Simulation summary

DFT-r2SCAN predicts that CdSn4Se5 in I4/mmm has a density of states within about 0.2 eV of the Fermi level of 0.033 states/eV per atom.